First-principles data

[RPBE//rev-vdW-DF2] surface reaction CH₃OH* → CH₃* + OH* on Rh(211) precovered with 1.7 (EtCp)/nm², cell cross-section 1.78 nm^2 (remark: a lower path, on which other bonds change too, may exist): activation energy from the adsorbed reactant = 1.71 eV, reverse activation energy relative to the separately adsorbed products = 2.61 eV, transition-state level on the energy profile, with the gas-phase reactant as zero = 1.69 eV
[rev-vdW-DF2] splitting of CH₂* into CH* and H* on Si-terminated RhSi(011) in the MnP structure type, indexed with b < a < c, precovered by 12.6 Si per square nanometre, cell cross-section 1.58 nm^2 (remark: this method missed its lab check on clean surfaces' barriers; the search may have missed a lower arrangement of the layer): activation energy from the adsorbed reactant = 1.43 eV, reverse activation energy relative to the separately adsorbed products = 1.84 eV, difference in gas-referenced transition-state energy between the covered and clean surfaces (covered − clean) = -0.63 eV
[RPBE//rev-vdW-DF2] Si₂Cl₆* → 2SiCl₃* step on Si-terminated TaSi₂(101̄2) + 11.8 Si/nm², cell cross-section 1.53 nm^2 (remark: the reactant is unbound in this method, so this means little): activation energy from the adsorbed reactant = 2.35 eV
[optB88-vdW//rev-vdW-DF2] reaction Al(CH3CH(CH2)CH3)2(hfac)* → Al(CH3CH(CH2)CH3)(hfac)* + CH3CH(CH2)CH3* on Al/Cu-terminated η2-CuAl(001) (axes b < c < a), hfac: hexafluoroacetylacetonate (remark: the same calculation in rev-vdW-DF2 missed its lab check; an earlier saddle may be higher): activation energy from the adsorbed reactant = 0.12 eV, transition-state level on the energy profile, with the gas-phase reactant as zero = -3.26 eV
[RPBE//rev-vdW-DF2] SiH(CH₃)₃* → SiH(CH₃)₂* + CH₃* on Mo(110) precovered with 10.7 O atoms/nm², cell cross-section 1.12 nm^2 (remark: the layer has a lower arrangement that the search missed; a lower path, on which other bonds change too, may exist; further bonds break past the saddle): activation energy from the adsorbed reactant = 2.33 eV, transition-state level on the energy profile, with the gas-phase reactant as zero = 2.21 eV
[RPBE//rev-vdW-DF2] surface reaction cyclo[CH(SiI₃)CHCHCHCH](ads) → Cp(ads) + SiI₃(ads) on Si-terminated HfSi(210) (b < c < a setting) (remark: it probably has a faster way to split; further bonds break past the saddle): activation energy from the adsorbed reactant = 0.61 eV, transition-state level on the energy profile, with the gas-phase reactant as zero = -0.01 eV
[r2SCAN+rVV10//rev-vdW-DF2] the reaction HCl* → Cl* + H* on Si-terminated PtSi(011) (axes b < a < c) precovered with 6.3 Cl per nm², 1.58 nm² cell (remark: the same calculation in rev-vdW-DF2 missed its lab check on clean surfaces' barriers; the surface itself rearranges): activation energy from the adsorbed reactant = 0.69 eV, transition-state level on the energy profile, with the gas-phase reactant as zero = 0.52 eV, difference in gas-referenced transition-state energy between the covered and clean surfaces (covered − clean) = 0.68 eV
[rev-vdW-DF2] surface reaction AlH(CH₃)₂F_ads → AlH(CH₃)F_ads + CH₃_ads at the Al/Ru-terminated (110) surface of RuAl (remark: this method missed its lab check): activation energy from the adsorbed reactant = 0.22 eV
[r2SCAN+rVV10//rev-vdW-DF2] surface step Ir(CH₃C(O)CHC(CH₂)O)(C₂H₄)₂* → Ir(C₂H₄)₂* + CH₃C(O)CHC(CH₂)O* on the Ir(100) surface (remark: the same calculation in rev-vdW-DF2 missed its lab check; a bond is so stretched that an adsorbate may be little more than its pieces; the barrier may be too low, as DFT didn't follow the whole path): activation energy from the adsorbed reactant = 0.16 eV
[optB88-vdW//rev-vdW-DF2] (CH₃)₂NNH₂* → CH₃N(CH₂)NH₂* + H* step on ruthenium(0001) carrying 1.9 preadsorbed 1,3-cyclohexadiene (chd) molecules per nm², 1.59 nm² cell, chd: 1,3-cyclohexadiene (remark: the same calculation in rev-vdW-DF2 missed its lab check on clean surfaces' barriers): activation energy from the adsorbed reactant = 0.64 eV
[optB88-vdW//rev-vdW-DF2] SiCl₄* → SiCl₃* + Cl* elementary reaction on Si-terminated NiSi₂ ((111) facet) with an Cl precoverage of 8.7 per nm², cell cross-section 1.15 nm^2 (remark: the same calculation in rev-vdW-DF2 missed its lab check on clean surfaces' barriers; the surface itself rearranges; the barrier may be too high, as the path starts above the reactants' lowest state; the layer rearranges into a higher form than its reference, and a lower one may exist; the barrier may be too low, as DFT didn't follow the whole path): activation energy from the adsorbed reactant = 2.91 eV
[optB88-vdW//rev-vdW-DF2] surface step ZrBr_ads → Zr_ads + Br_ads on D0_23-ZrAl₃(110) (Al-terminated) (remark: the same calculation in rev-vdW-DF2 missed its lab check): activation energy from the adsorbed reactant = 1.13 eV
[RPBE//rev-vdW-DF2] CH₃CH₂CH₂* → CH₃CHCH₂* + H* on Hf/N-terminated HfN(100): activation energy from the adsorbed reactant = 1.07 eV
[r2SCAN+rVV10//rev-vdW-DF2] reaction H₂* → 2 H* on Cl-precovered (8.8 nm⁻²), Al/Ir-terminated IrAl(110), cell cross-section 1.02 nm^2 (remark: the same calculation in rev-vdW-DF2 missed its lab check on clean surfaces' barriers; the barrier may be too low, as DFT didn't follow the whole path): activation energy from the adsorbed reactant = 1.44 eV, transition-state level on the energy profile, with the gas-phase reactant as zero = 1.39 eV
[RPBE//rev-vdW-DF2] BF₃* → BF₂* + F* on Pt(111) (remark: the reactant is unbound in this method, so this means little): activation energy from the adsorbed reactant = 1.69 eV
[rev-vdW-DF2] breakup of surface-bound Ta(CH₃)NCl₂ into surface-bound Ta(CH₃)Cl₂ and N fragments on (101̄1)-oriented, N-terminated epsilon-phase TaN (remark: this method missed its lab check; the saddle has no imaginary mode on a rigid slab): activation energy from the adsorbed reactant = 1.16 eV